First-principles data

1. aluminum phosphate (AlPO4) in Cmcm, No. 63, neutral V_P defect, pure-element reservoirs, 48-atom supercell: r2SCAN+D4 formation enthalpy 15.37 eV
2. NbWS4 (niobium tungsten sulfide) in P1, No. 1, neutral V_W defect, pure-element reservoirs, 36-atom supercell: HSE06+D3(BJ) (remark: doubtful: it includes the strain energy of another functional's geometry) formation enthalpy 6.99 eV
3. Cu7BiO12 (copper bismuth oxide) in Im-3, No. 204, neutral C_i defect, pure-element reservoirs, 40-atom supercell: MACE-MPA-0 (machine-learned potential) formation enthalpy -1.35 eV
4. intermetallic Mg5CuZn4 in P4/mmm, No. 123, neutral O_i defect, pure-element reservoirs, 40-atom supercell: DFT-PBEsol formation enthalpy -3.16 eV
5. ScCu6Si2 in P4/mmm, neutral Si-on-Cu antisite (12-fold site), 36-atom cell, from the pure elements: DFT-HSE06 (remark: doubtful: it includes the strain energy of another functional's geometry) formation enthalpy -0.59 eV
6. TiMo3S6Se2 in Pmm2, No. 25, neutral Mo_Ti defect, pure-element reservoirs, 48-atom supercell: DFT (LDA) (remark: doubtful: it includes the strain energy of another functional's geometry) formation enthalpy 0.65 eV
7. HfTi3C2N2 in P4/mmm, neutral N vacancy (next to 6 Ti), 32-atom cell, from the pure elements: vdW-DF3-opt2 (remark: doubtful: it includes the strain energy of another functional's geometry) formation enthalpy 2.67 eV
8. intermetallic PdAu7Ag4 in P-1, No. 2, neutral Ag_Au defect (site 4 of 4), pure-element reservoirs, 24-atom supercell: DFT-r2SCAN formation enthalpy -0.05 eV
9. Sc5In2AlN8 in C222, neutral Sc vacancy (site 1 of 4), 48-atom cell, from the pure elements: DFT-PBEsol (remark: doubtful) formation enthalpy 8.51 eV
10. In3Ga3P4Sb2 in P1, neutral Sb interstitial, 36-atom cell, from the pure elements: SG4 (remark: doubtful: it includes the strain energy of another functional's geometry) formation enthalpy 1.21 eV
11. W2MoS4Te2, neutral V_S defect (site 4 of 4) in a sheet, pure-element reservoirs, 27-atom supercell: DFT-HSE06 (remark: doubtful: it includes the strain energy of another functional's geometry) formation enthalpy 3.56 eV
12. CsAgO (cesium silver oxide) in I4/mmm, No. 139, neutral Cu_i defect, pure-element reservoirs, 36-atom supercell: DFT-r2SCAN formation enthalpy 1.02 eV
13. Ba2Pt6SnGe (barium platinum tin germanide) in C2/m, No. 12, neutral H_i defect, pure-element reservoirs, 30-atom supercell: DFT-r2SCAN formation enthalpy 0.10 eV
14. K2SnSe3 (potassium tin selenide) in P-1, No. 2, neutral Se_i defect, pure-element reservoirs, 36-atom supercell: DFT-r2SCAN formation enthalpy 0.66 eV
15. Rb2H2SeO2Cl4 in Cmc21, No. 36, neutral Li_i defect, pure-element reservoirs, 44-atom supercell: DFT (LDA) (remark: doubtful: it includes the strain energy of another functional's geometry) formation enthalpy -2.17 eV
16. HgZnSe2 (mercury zinc selenide) in Pmn21, No. 31, neutral Se_i defect, pure-element reservoirs, 32-atom supercell: PET-OMat-S (machine-learned potential) formation enthalpy 1.46 eV
17. GaAl5As5Sb in Pm, No. 6, neutral V_Al defect (site 5 of 5), pure-element reservoirs, 48-atom supercell: LAK (remark: doubtful: it includes the strain energy of another functional's geometry) formation enthalpy 3.76 eV
18. MgCdZn2O4 (magnesium cadmium zinc oxide) in I-4, No. 82, neutral V_Mg defect, pure-element reservoirs, 32-atom supercell: MS0 (remark: doubtful: it includes the strain energy of another functional's geometry) formation enthalpy 7.85 eV
19. Zr6FeZn in C2/m, neutral Zn-on-Zr antisite (13-fold site), 32-atom cell, from the pure elements: r2SCAN+rVV10 (remark: doubtful: it includes the strain energy of another functional's geometry) formation enthalpy 0.40 eV
20. Hg7STe6 in I-4m2, No. 119, neutral V_Hg defect (site 1 of 4), pure-element reservoirs, 28-atom supercell: DFT-r2SCAN formation enthalpy 1.74 eV
21. Sr3GeO5 in P-43m, No. 215, neutral V_Ge defect, pure-element reservoirs, 36-atom supercell: DFT-HSE06 formation enthalpy 10.42 eV
22. La3Y3ScSe8 in R-3m, neutral Y-on-La antisite, 30-atom cell, from the pure elements: r2SCAN+SOC (remark: doubtful: it includes the strain energy of another functional's geometry) formation enthalpy 0.47 eV
23. In5Ga2As2Sb5 in R3m, No. 160, neutral V_Sb defect (site 3 of 5), pure-element reservoirs, 42-atom supercell: DFT-PBEsol (remark: doubtful: it relaxed to a cell whose proportions differ from the given one's by over 8%) formation enthalpy 1.85 eV
24. CsTe2O6 in Fd-3m, No. 227, neutral Xe_i defect, pure-element reservoirs, 36-atom supercell: PET-OMAD-S (machine-learned potential) formation enthalpy 3.63 eV
25. Sc3Sb2S in P-3m1, No. 164, neutral V_Sb defect, pure-element reservoirs, 24-atom supercell: r2SCAN+rVV10 (remark: doubtful: it includes the strain energy of another functional's geometry) formation enthalpy 3.19 eV
26. Na3Ca3AlP4 (sodium calcium aluminum phosphide) in P63mc, No. 186, neutral V_Ca defect, pure-element reservoirs, 44-atom supercell: DFT (LDA) (remark: doubtful: it includes the strain energy of another functional's geometry) formation enthalpy 4.41 eV
27. CaRhGe2 in C2/m, neutral Ge vacancy (site 3 of 3), 32-atom cell, from the pure elements: PET-OMAD-S (machine-learned potential) formation enthalpy 1.96 eV
28. intermetallic MgAg5Zn in P4/mmm, No. 123, neutral Zn_Ag defect (11-fold site), pure-element reservoirs, 28-atom supercell: mBEEF (remark: doubtful: it includes the strain energy of another functional's geometry) formation enthalpy 0.14 eV
29. intermetallic Pd2AuSn in P4/mmm, No. 123, neutral V_Pd defect, pure-element reservoirs, 32-atom supercell: DFT-r2SCAN formation enthalpy 0.81 eV
30. Cd3Zn2S3Te2 in I-4m2, No. 119, neutral V_Cd defect (next to 4 S), pure-element reservoirs, 30-atom supercell: DFT-HSE06 (remark: doubtful: it includes the strain energy of another functional's geometry) formation enthalpy 4.23 eV
31. LaYSbTe in R3m, No. 160, neutral V_Te defect, pure-element reservoirs, 28-atom supercell: PET-OMAD-S (machine-learned potential) formation enthalpy 3.39 eV
32. Ga8Se3S5 in P3m1, neutral S vacancy (site 2 of 5), 48-atom cell, from the pure elements: r2SCAN+D3(BJ) formation enthalpy 3.61 eV